When Li3Ho5S8 in I4/mmm is calculated with DFT (r2SCAN) (remark: 4f moments left out), the net magnetic moment is 0.00 μB per atom.
When trigonal AgPt2Se3 in P-3m1 is calculated with hybrid DFT (HSE06), the net magnetic moment is 0.00 μB per atom.